Simulation summary

formula & symmetry & system & method & remark & result \\
\hline
self-trapped holes (peroxide, charge state +2) in amorphous In-Ga-O (In:Ga = 2:1) & - & Fermi level at the conduction band minimum, against the perfect film & DD-PBE0 & a learned potential made the glass; not checked against measurements, and a related check on crystals missed & standard deviation over sites at the top of the valence band of the formation energy (charge +2) 0.24 eV \\
surface decomposition of PF₃* to PF₂* + F* on the Si termination of CoSi₂(111) & - & - & rev-vdW-DF2 & this method missed its lab check & reaction barrier measured from the adsorbed reactant 0.97 eV; ETS − E(gas-phase reactant) -0.26 eV \\
non-crystalline silicon oxycarbide containing 9 atom % C but no H (simulation cell Si₄₂C₁₀O₆₄) & - & one CO molecule, lowest-energy interstitial site of one cell, centre 3.15 Å from the nearest pristine host atom, shortest contact with the host C···O 2.96 Å, static configuration & r2SCAN+rVV10 & the glass is a bond-switching model; for the intact gas, which may also react with the glass & net molecular charge (Bader) 0.00 e; bond length r of the molecule 1.136 angstrom; maximum atomic displacement of the glass 0.02 angstrom; strain energy of the glass network 0.01 eV \\
N interstitial within a freestanding 1T-SnSe₂ monolayer & - & - & dielectric-dependent range-separated hybrid r2SCAN & the same atoms are lower as another defect; such values missed their lab check & donor level (+1/0) above Ev 0.75 eV; donor level (+1/0) below Ec 1.61 eV; (+1/0) charge transition level relative to the vacuum level -6.29 eV; acceptor level (0/-1) above Ev 1.46 eV; acceptor level (0/-1) below Ec 0.90 eV; (0/-1) charge transition level relative to the vacuum level -5.58 eV \\
CH₃CCH on Rh(111) & - & - & rev-vdW-DF2 & - & adsorption-induced change in zero-point energy 0.04 eV; net atoms-in-molecules (AIM) charge of the adsorbate -0.24 e; work function change upon adsorption at one adsorbate per 1.01 nm² -0.57 eV; ω_max of the adsorbate (harmonic) 2993 1/cm \\
amorphous indium zinc oxide with an atomic In:Zn ratio of 1:3 & - & In atom (bonded to 6 O at 2.09 to 2.58 Å), no defects, quench #1 & DFT-r2SCAN & such values missed their lab check, which had only other elements; a learned potential made the glass & quadrupole coupling constant C_Q of ¹¹⁵In 265 MHz; asymmetry parameter η of the electric field gradient tensor 0.08 \\
4H-silicon carbide & P6₃mc, hexagonal & phosphorus-carbon pair (P_C–Cᵢ), 4H polytype, charge -1, C1 symmetry, local vibrational mode: the highest of 2, an asymmetric C-C-Si stretch & DFT-r2SCAN & - & harmonic wavenumber ν̃ 1348 1/cm; harmonic wavenumber ν̃ with the defect's carbon-12 atom replaced by carbon-13 1314 1/cm; harmonic vibrational frequency with carbon-13 substituted for carbon-12 at a neighboring site 1.47 Å from the defect's carbon atom 1335 1/cm \\
pristine Mo(110) & - & reaction Mo(cht)(CO)3 → Mo(cht)(CO)3* (between the inhibitors; Mo(cht)(CO)3 = tricarbonyl(cycloheptatriene)molybdenum) at a full inhibitor layer of ethanol (bound by EtOH → C2H5O* + ½ H2; 5.9 per nm²), 1.54 nm² supercell, gas pressure 10 Pa & transition-state theory on r2SCAN+rVV10 & not checked against measurements; from a constrained structure, not a true saddle; the inhibitors move aside, over an unknown barrier; the top may be a constrained point on the way into the layer; with estimated vibrations & Arrhenius parameter Ea for the rate constant from the adsorbed state at 250 °C 1.49 eV; log10(A / s⁻¹) for the reaction from the adsorbed state at 250 °C 10.1; log10 of the rate constant from the adsorbed state in s⁻¹ at 250 °C -4.3; log10 kr (reverse reaction, kr in s⁻¹) at 250 °C -25.9; log10 of the reactive sticking probability at 250 °C -17.9 \\
monoclinic (P21/c) Hf0.5Zr0.5O2 with Ce on 6.25% of the cation sites & - & stress-free, one quasi-random Hf15Zr15Ce2O64 cell & DFT-HSE06 & not checked against measurements & computed energy band gap (counting any defect levels) 4.19 eV \\
amorphous SiO2 with 4.1 OH per nm² & - & (cyclopentadienyl)tris(dimethylamido)hafnium adsorbed on a full inhibitor layer of benzotriazole (bound by benzotriazole + OH* → C6H4N3* + H2O; 2.1 per nm²), less one molecule per cell,, 1.45 nm² cell & ωB97M-V//r2SCAN+rVV10 & not checked against measurements; one patch of a glass that a learned potential made; the reference layer relaxed to a lower form; the slab has a lower form & ΔE_ads for the molecularly adsorbed state (negative = stable) -1.10 eV \\
isolated neutral Ni–Rh atom pair & - & lowest potential curve found, separated-atom asymptote set to zero & scalar-relativistic MP2 & not checked against measurements & pair interaction energy at an interatomic distance of 0.7 Å 558.5 eV; pair interaction energy at an interatomic distance of 0.8 Å 319.3 eV; pair interaction energy at an interatomic distance of 0.9 Å 189.9 eV; pair interaction energy at an interatomic distance of 1 Å 114.6 eV; pair interaction energy at an interatomic distance of 1.1 Å 68.88 eV; pair interaction energy at an interatomic distance of 1.2 Å 40.82 eV \\
Al2O3 on As-terminated GaAs(001) & - & mean line of the regular O atoms inside the amorphous Al2O3 in a stack & PBEsol ΔSCF on HSE06 geometries & one small model of the interface & O 1s binding energy relative to the GaAs VBM, calibrated to one measured peak 532.48 eV \\
monoclinic zirconia & P2₁/c, monoclinic & iron dopant on a zirconium site (Fe_Zr), lowest-energy configuration for each charge state & DFT-r2SCAN & the supercell may bias an open shell's anisotropy; not checked against measurements & lowest eigenvalue of the elastic dipole tensor in charge state -1, with the Fermi level at the VBM (positive for lattice expansion) -7.1 eV; intermediate principal double-force moment of the defect (elastic dipole, positive = expansive), charge -1, Fermi level at the top of the valence band -2.5 eV; highest principal component of the elastic dipole tensor, P_max (charge state -1, Fermi level at the valence band maximum, positive for expansion of the host) -0.2 eV \\
bare (100) face of TiN & - & reaction Ru(tmm)(CO)3 → Ru(tmm)(CO)2* + CO* (Ru(tmm)(CO)3 = tricarbonyl(trimethylenemethane)ruthenium) at a full inhibitor layer of benzenethiol (bound by PhSH → C6H5S* + ½ H2; 2.8 per nm²), 1.78 nm² periodic slab model & r2SCAN+rVV10 & not checked against measurements; a higher saddle may lie on the way; from a constrained structure, not a true saddle; other bonds change too & saddle-point energy relative to the isolated reactants 0.77 eV; inhibitor-induced shift in transition-state energy (inhibited minus uninhibited surface, each at its best site) 1.54 eV \\
alpha-AlF3 & R-3c & interstitial Ni & DFT-HSE06 & a lower state may be missing; a further charge may be stable; this method missed its lab check & highest stable charge q 2 e; lowest stable charge state q -2 e \\
magnesium oxide (MgO) & Fm3̄m, cubic & manganese dopant on a magnesium site (Mn_Mg), charge q = 0, 2S = 5, n_def = 1×10²⁰ cm⁻³ & r2SCAN + T-matrix and Boltzmann transport & this method missed its lab check; leaves out scattering by the defect's spin or reorientation & suppression of the phonon thermal conductivity at 300 K 15 %; additional thermal resistivity at 300 K 3.3 m K/kW \\
the gas-phase reaction GaCl3(NH3) → GaCl3 + NH3 & - & - & ωB97M-V//PBE0-D3(BJ) & this method missed its lab check & bond dissociation enthalpy at 298 K 126.5 kJ/mol; ΔG (298 K, 1 bar) 86 kJ/mol; ΔG (500 K, 1 bar) 58 kJ/mol; ΔG (700 K, 1 bar) 30 kJ/mol \\
the gas-phase dissociative ionization e⁻ + Ge(OMe)2 → Ge(OMe)⁺ + OCH3 + 2 e⁻ & - & - & r2SCAN-D4//ωB97X-D3(BJ) & not checked against measurements & thermodynamic energy threshold E_thr at 0 K 10.34 eV \\
transition state for formation of W(SiHCl₂)F₅ and HF from WF₆ and SiH₂Cl₂ by homogeneous vapor-phase silylation & - & reaction path with spin multiplicity 1 & ωB97X-D3(BJ) & - & modulus of the imaginary frequency ω‡ 1212 1/cm; r(W–H) for the extra bond linking the two reactants 1.91 angstrom; Mayer bond order of the additional W–H bond between the two reactants 0.27; r(F–Si) for the extra bond linking the two reactants 1.84 angstrom; Mayer bond order of the additional F–Si bond between the two reactants 0.56; Hirshfeld fragment charge (first reactant) -0.08 e \\
Pt_2 on single-layer WSe₂ & - & no reaction with the surface & rev-vdW-DF2 & the same calculation in r2SCAN+rVV10 missed its lab check; the flat form isn't level & energy of the heaped or upright form less the flat-lying form 0.20 eV \\
first transition state in the aqueous oxidation of the Si-Si bond of Si(SiH3)F2-SiH3 (a cluster model of silicon) by peracetic acid with HF & - & 3 further explicit waters, etchant at 1 mol/L, its parts already together, multistep oxidation; at this point: Si-O forms and H transfer & B3LYP-D4/C-PCM & - & length of the Si–Si bond to the leaving group 2.345 angstrom; modulus of the imaginary frequency ωi 330 1/cm; interatomic distance r(Si-O) for the developing bond 2.232 angstrom; angle between the forming bond and the leaving-group bond 81 ° \\
wurtzite gallium nitride & P6₃mc, hexagonal & aluminum-vacancy pair (Al_Ga–V_Ga), charge -1, spin 1, about C1 symmetry, nucleus: N with 3 Ga at 1.92 to 1.93 Å, with the most spin, mean of 2 alike & r2SCAN on HSE06 geometries & in a test radical the isotropic part was over 25% off the all-electron value & a_iso(¹⁴N) 29.8 MHz; ¹⁴N anisotropic hyperfine constant b (A∥ = a + 2b) 18.0 MHz \\
gas-phase reaction GaH2(NiPr2) → GaH + HNiPr2 & - & - & r2SCAN-D4//PBE0-D3(BJ) & not checked against measurements & reaction enthalpy ΔHr at T = 298 K 124.4 kJ/mol \\
Ge(110) surface with all other surface sites capped by H & - & reaction SnH4(g) → SnH3* + H* (dissociative adsorption) at two bonded surface atoms (bare Ge and bare Ge), 1.36 nm² simulation cell & HSE06-D3(BJ)//r2SCAN+rVV10 with a CCSD(T) cluster correction & not checked against measurements & adsorption energy before reaction (negative if bound) -0.51 eV; reaction energy relative to the separated reactants -2.16 eV \\